hafnon (HfSiO4), defect pair of a P substitutional on Si and a La substitutional on Hf, charge +1, spin 1/2, about C2v symmetry, nucleus: La with 8 O at 2.29 to 2.49 Å, part of the defect, 2.43 Å from the atom with the most spin | r2SCAN on HSE06 geometries (remark: not a gapped ground state in this method; the isotropic part lacks core polarization) | ¹³⁹La isotropic hyperfine coupling constant: 11.1 MHz | anisotropic HF constant b of ¹³⁹La (defined by A∥ = a + 2b): 70.5 MHz
monolayer WS2 capped with amorphous HfO2, O atom (bonded to 3 Hf at 2.02 to 2.07 Å; 5.0 Å from the defect's centre; 4.8 Å into the amorphous HfO2 from the other interface) at an O vacancy (charge 0; 4.2 Å into the amorphous HfO2 from the interface) in a stack | r2SCAN ΔSCF on HSE06+D3(BJ) geometries (remark: atoms' shifts narrowly missed their lab check; one small model of the interface) | O 1s chemical shift relative to the same atom in the absence of the defect: 0.01 eV
parallel-stacked bilayer GaSe in the AbbA BccB configuration, under a vertical pressure of 2 GPa, sites lettered from the bottom, anions in capitals | r2SCAN+rVV10 (remark: not checked against measurements) | calculated energy gap: 1.90 eV
Si(OEt)4 adsorbed on bare θ-TaN(0001), ending in Ta, coverage 1.12 per nm², intact | r2SCAN+rVV10 (remark: the surface is metastable, as it has a lower form; at best metastable, as a reacted form is lower in r2SCAN+rVV10) | surface deformation energy: 0.34 eV | ΔE_def of the adsorbate: 4.22 eV | interaction energy (E_int) of the distorted fragments, adsorbate and surface: -7.41 eV | nonlocal dispersion component of E_ads: -1.21 eV